Calculated properties

formula  case  theory  remark  result
SiO₂(101) (α-cristobalite, 4.9 single silanols/nm²)  band of the bend of OH bonded to Si and Y (one mode per cell) at the reacting site after the step Y-O-H* + HfCl4 → Y-O-HfCl3* + HCl (earlier: YCp3 binds at O-H and loses Cp as CpH, then H2O replaces the grafted group's Cp with OH, releasing CpH (twice)), lateral cell size 1.6 nm²  DFT (PBEsol)  such values missed their lab check in r2SCAN+rVV10; another conformer than in r2SCAN+rVV10; one OH had gained or lost an atom beforehand, which the equation doesn't show; the product may have lower forms  harmonic frequency ω 981 cm^-1
hydroxylated monoclinic HfO2(-111), with 2.3 terminal OH and 2.3 bridging OH per nm²  band of the bend of OH bonded to two Hf (the highest in wavenumber of 4 such; one mode per cell) at the reacting site after the step O-H* + Si(nPr)Cl3 → O-Si(nPr)Cl2* + HCl, 1.3 nm² cell  r2SCAN+rVV10  such values missed their lab check in r2SCAN+rVV10; the product may have lower forms  harmonic frequency ω 1034 cm^-1; harmonic frequency with H replaced by D 756 cm^-1
clean Ru(0001) surface  band of the antisymmetric In-C stretch of CH3 bonded to In (one mode per cell) at the reacting site after the step InMe3 → InMe2* + Me*, lateral cell size 1.0 nm²  DFT (PBEsol)  such values missed their lab check in r2SCAN+rVV10; the product may have lower forms  harmonic frequency ω 460 cm^-1
bare buckled-dimer Ge(100)-p(2×2) surface  band of the rock of CH2 bonded to C and N (mixed with the rock of CH3 bonded to C; N-C stretch of CH3 bonded to N; the higher in wavenumber of 2 such; one mode per cell) at the reacting site after the step Hf(NEtMe)4 → Hf(NEtMe)3* + NEtMe*, lateral cell size 1.3 nm²  rev-vdW-DF2  the product may have lower forms  harmonic frequency ω 1124 cm^-1